## corundum (aluminum(III) oxide), Cu_Al, charge +1, spin 1/2, about C1 symmetry, nucleus: Al with 6 O at 1.84 to 1.96 Å, 2.81 Å from the atom with the most spin
HSE results
remark: the isotropic part lacks core polarization
principal ²⁷Al hyperfine value (smallest in size): -6.52 MHz
principal ²⁷Al hyperfine value (middle in size): -7.65 MHz
principal ²⁷Al hyperfine value (largest in size): -8.58 MHz

## wurtzite AlN (P63mc), C on Al's site, charge +2, spin 1/2, about Cs symmetry, nucleus: Al with 4 N at 1.86 to 1.88 Å, 1.88 Å from the atom with the most spin, mean of 2 alike
HSE results
remark: the isotropic part lacks core polarization
principal ²⁷Al hyperfine value (smallest in size): -26.4 MHz
principal ²⁷Al hyperfine value (middle in size): -29.8 MHz
principal ²⁷Al hyperfine value (largest in size): -30.5 MHz

## indium gallium zinc oxide (P2/m), (Al_Zn + Vac_In) complex, Ga and Zn ordered in rows, charge -1, spin 1/2, on the In site with 6 O at a mean 2.19 Å, about Cs symmetry, nucleus: Al with 4 O at 1.75 to 1.84 Å, part of the defect, 5.74 Å from the atom with the most spin
HSE results
remark: the isotropic part lacks core polarization
principal ²⁷Al hyperfine value (smallest in size): -0.08 MHz
principal ²⁷Al hyperfine value (middle in size): -0.13 MHz
principal ²⁷Al hyperfine value (largest in size): 0.20 MHz